DFT results

CsK3NaH5 in No. 8 by r2SCAN (remark: doubtful: the cell and its end members may not have kept one structure) → enthalpy of mixing ΔH_mix from the C2/m end members CsK4H5 and CsNa4H5 17.36 meV/atom